First-principles data

Within rev-vdW-DF2, adsorbed AlCl2I on Al-terminated Ni2Al3(10-11) is found to have a zero-point energy change on adsorption of 0.01 eV, a net Bader charge on the adsorbate of -1.29 e, a work function change on adsorption (one adsorbate per 1.21 nm²) of 0.78 eV and a highest harmonic wavenumber of the adsorbate of 507 cm-1.